{"compound": "Ni2La2Ca", "space_group": "Cmmm, no. 65", "method": "vdW-DF-cx", "density of electronic states g(E) within roughly 0.2 eV on either side of the Fermi level [states/eV per atom]": 0.931}
{"compound": "TaHf3SiC", "space_group": "Aem2, no. 39", "method": "GGA-PBEsol", "Θ_D (elastic) [K]": 397.7}
{"compound": "Pd12NbTaSc2", "space_group": "I4/mmm, no. 139", "method": "r²SCAN", "density of electronic states g(E) within roughly 0.4 eV on either side of the Fermi level [states/eV per atom]": 0.445, "mixing energy relative to ScNbPd6 and ScTaPd6 in the P4/mmm structure [meV per atom]": -0.747}
{"compound": "Os2PuSi2", "space_group": "I4/mmm, no. 139", "method": "GGA-PBEsol", "density of electronic states g(E) within roughly 0.2 eV on either side of the Fermi level [states/eV per atom]": 2.059, "spin polarisation of the electronic states near the Fermi level [%]": 72.21, "largest local magnetic moment (spin contribution) [Bohr magnetons]": 4.783}
{"compound": "HfNb2Ge", "system": "(001) film, about 8 Å thick (on the ordered crystal's own axes)", "method": "r²SCAN", "E_vac − E_F [eV]": 4.23}
{"compound": "Ga5Ca3", "space_group": "P21/m, no. 11", "system": "neutral calcium vacancy (next to 4 Ca and 11 Ga), 32-atom supercell", "method": "r²SCAN", "average outward displacement of the defect's nearest neighbors [angstrom]": -0.036, "largest host-atom relaxation distance [angstrom]": 0.128}
{"compound": "Cu2PSe4 (101)", "space_group": "I-42m, no. 121", "system": "4.8 Å thick layer", "method": "HSE", "density of electronic states g(E) within roughly 0.2 eV on either side of the Fermi level [states/eV per atom]": 0.483}
{"compound": "Ga4ZnNi3Y2", "space_group": "P-4m2, no. 115", "method": "r2SCAN+rVV10", "density of electronic states g(E) within roughly 0.4 eV on either side of the Fermi level [states/eV per atom]": 0.592}
{"compound": "PtSnHfSe6", "space_group": "Cm, no. 8", "system": "atomically thin sheet, 2L", "method": "r2SCAN+D3(BJ)-ATM", "cleaving energy [J/m^2]": 0.28}
{"compound": "CoVO4", "space_group": "C2/m", "system": "(100) surface, 11.0 Å film", "method": "BEEF-vdW", "ionisation energy [eV]": 7.97}
{"compound": "IrLu2La4Te2", "space_group": "Amm2, no. 38", "method": "r²SCAN", "mean atomic volume [Å^3/atom]": 29.1}
{"compound": "V3Ti2C4", "space_group": "C2/m, no. 12", "method": "HISS", "density of electronic states g(E) within roughly 0.2 eV on either side of the Fermi level [states/eV per atom]": 0.306}